First-principles data

The C$_\text{Se}$ defect in cristobalite-like GeSe$_{2}$ (space group I$\bar{4}$2d) was studied in r2SCAN+rVV10 with HSE06 band edges, where its E(0/-1) - E$_{VBM}$ equals 0.75 eV, its E$_{CBM}$ - E(0/-1) equals 1.62 eV, its E(-1/-2) - E$_{VBM}$ equals 1.48 eV and its E$_{CBM}$ - E(-1/-2) equals 0.89 eV.
The O$_\text{N}$ defect in wurtzite GaN was studied in r2SCAN with HSE06 band edges + a hydrogenic model with r2SCAN's band mass (remark: the host's gap may be too narrow; this method missed its lab check), where its E(+1/0) - E$_{VBM}$ equals 3.19 eV and its E$_{CBM}$ - E(+1/0) equals 0.03 eV. Measurements on GaN (P63mc) find a defect level below the conduction band of 0.03 eV (for O, donor) and a defect level below the conduction band of 0.03 eV (for O, donor, N site).
Within rev-vdW-DF2, single In adatom on a freestanding 1T-PtSe$_{2}$ monolayer (remark: such values missed their lab check) is found to have an E(+1/0) - E$_{VBM}$ of 0.89 eV, an E$_{CBM}$ - E(+1/0) of 0.41 eV, a CTL (+1/0) w.r.t. vacuum of -4.97 eV, an E(0/-1) - E$_{VBM}$ of 1.62 eV, an E$_{CBM}$ - E(0/-1) of -0.32 eV and a CTL (0/-1) w.r.t. vacuum of -4.24 eV.
C on Ta's site in Ta3N5 (space group Cmcm) (on the 8f site with 6 N neighbours at a mean 2.09 Å) was studied in HSE06 (remark: not checked against measurements), where its E(+3/-1) - E$_{VBM}$ equals 1.01 eV and its E$_{CBM}$ - E(+3/-1) equals 1.26 eV.
The Ag$_\text{i}$ defect in anatase TiO$_{2}$ was studied in G0W0 from r2SCAN + r2SCAN relaxation energies (remark: a lower state may be missing; less sure for a partly filled d or f shell; the host's gap is unsure; not converged with the cell's size; not checked against measurements), where its E(+3/+2) - E$_{VBM}$ equals 1.34 eV and its E(+2/+1) - E$_{VBM}$ equals 1.72 eV.
Within PBEsol on r2SCAN geometries, an additional ruthenium atom in the amorphous LaAlO$_{3}$ matrix (ensemble mean over amorphous models, lowest-energy site in each) (remark: not checked against measurements; a learned potential made the glass) is found to have an E(+4/+3) - E$_{VBM}$ of 1.04 eV, an E(+3/+2) - E$_{VBM}$ of 1.31 eV, an E(+2/+1) - E$_{VBM}$ of 1.72 eV, an E(+1/0) - E$_{VBM}$ of 2.23 eV and an E(0/-1) - E$_{VBM}$ of 2.91 eV.
The Ir$_\text{Si}$ defect in β-Si$_{3}$N$_{4}$ (total magnetic moment 0 μB for q = -3 and 1 μB for q = -4) was studied in HSE06 (remark: an unsure charge correction), where its E(-3/-4) - E$_{VBM}$ equals 4.48 eV and its E$_{CBM}$ - E(-3/-4) equals 1.28 eV.
Na adsorbed on free-standing single-layer 2H-MoS$_{2}$ was studied in dielectric-dependent range-separated hybrid r2SCAN (remark: a shallow level, mostly set by the cell's size; depends on the cell's size; such values missed their lab check), where its E(+1/0) - E$_{VBM}$ equals 2.04 eV, its E$_{CBM}$ - E(+1/0) equals 0.71 eV and its CTL (+1/0) w.r.t. vacuum equals -4.62 eV.
Within HSE06, the Br$_\text{Se}$ defect in 2H-WSe$_{2}$ (remark: not converged with the cell's size; this method missed its lab check) is found to have an E(+1/0) - E$_{VBM}$ of 1.23 eV and an E$_{CBM}$ - E(+1/0) of 0.28 eV.
The B$_\text{N}$ defect in sinoite (Si$_{2}$ON$_{2}$) was studied in HSE06 (remark: the host's gap may be too narrow), where its E(+4/+2) - E$_{VBM}$ equals 0.50 eV, its E$_{CBM}$ - E(+4/+2) equals 6.10 eV, its E(+2/0) - E$_{VBM}$ equals 0.70 eV, its E$_{CBM}$ - E(+2/0) equals 5.90 eV, its E(0/-1) - E$_{VBM}$ equals 3.18 eV and its E$_{CBM}$ - E(0/-1) equals 3.42 eV.
The Cr$_\text{Hf}$ defect in monoclinic HfO$_{2}$ (most stable geometry for each charge state) was studied in DD-r2SCAN (remark: not checked against measurements), where its E(-1/-2) - E$_{VBM}$ equals 5.13 eV, its dε(-1/-2)/dP, referenced to the VBM equals 38 meV/GPa and its ∂(E$_{CBM}$ − ε(-1/-2))/∂P equals -30 meV/GPa.
Sc on In's site in bixbyite In2O3 (space group Ia-3) (on the In site with 6 O neighbours at a mean 2.19 Å, net spin 1 μB at charge +1 and 0 μB at charge 0) was studied in DD-r2SCAN (remark: the host itself traps this carrier about as well), where its E(+1/0) - E$_{VBM}$ equals 0.68 eV and its E$_{CBM}$ - E(+1/0) equals 2.84 eV.
Within G0W0 from r2SCAN + r2SCAN relaxation energies, the Sb$_\text{Cd}$ defect in zinc-blende CdS (remark: a charge may not be stable; an unsure finite-size correction; not converged with the cell's size; not checked against measurements) is found to have an E(+3/+2) - E$_{VBM}$ of 0.39 eV.
Within HSE06, N occupying the oxygen site in a-InGaZnO$_{4}$ (averaged over sites) (remark: a learned potential made the glass; not checked against measurements, and a related check on crystals missed) is found to have an E(+1/-1) - E$_{VBM}$ of 1.55 eV.
The Vac$_\text{Si}$-O$_\text{i}$ complex in diamond cubic Si (most stable geometry for each charge state) was studied in r2SCAN (remark: one charge would lose its carrier to a band), where its E(+1/0) - E$_{VBM}$ equals -0.13 eV, its dε(+1/0)/dP, referenced to the VBM equals -53 meV/GPa and its ∂(E$_{CBM}$ − ε(+1/0))/∂P equals 35 meV/GPa.
a vacancy of Se in free-standing monolayer InSe was studied in dielectric-dependent range-separated hybrid r2SCAN (remark: such values missed their lab check), where its E(+2/+1) - E$_{VBM}$ equals 0.48 eV, its E$_{CBM}$ - E(+2/+1) equals 2.69 eV, its CTL (+2/+1) w.r.t. vacuum equals -6.46 eV, its E(+1/0) - E$_{VBM}$ equals 0.81 eV, its E$_{CBM}$ - E(+1/0) equals 2.37 eV and its CTL (+1/0) w.r.t. vacuum equals -6.14 eV.